DFT results

Formula	Functional	Work of separation [J/m²]	Shortest distance across [Å]	Interface dipole [eV]
hexagonal WS₂ (0001)/trigonal MgO₂H₂ (0001) junction	r²SCAN+rVV10	0.318	2.77	0.365